* Nd3Pt4Al4 in Immm: PBE (remark: 4f levels left out) calculated band gap 0.00 eV
* CaGeF6 in P42/mcm: DD-r2SCANH with spin-orbit coupling calculated band gap 12.30 eV